compound & space group & method & volume [Å³/atom] \\
\hline
Sc3MgCo2 & P4/mmm, #123 & r²SCAN & 18 \\